Simulation summary

When RhSbTe₄ [P2/m, No. 10] is calculated with r2SCAN+rVV10, the spectral extent of optical hyperbolicity is 0.00 eV and the average interband dielectric loss factor ε″ over the 800–2500 nm band is 32.
We ran r²SCAN on intermetallic SrAg₇Zn₅ [Imm2, No. 44] and found that its spectral extent of optical hyperbolicity is 0.00 eV and its average interband dielectric loss factor ε″ over the 800–2500 nm band is 49.
When intermetallic SrMg₄Pd₂ [P4₂/mnm, No. 136] is calculated with r²SCAN, the spectral extent of optical hyperbolicity is 0.00 eV and the average interband dielectric loss factor ε″ over the 800–2500 nm band is 35.
When intermetallic SrMg₆Cu₂ [P4/mmm, No. 123] is calculated with r²SCAN, the spectral extent of optical hyperbolicity is 0.00 eV and the average interband dielectric loss factor ε″ over the 800–2500 nm band is 38.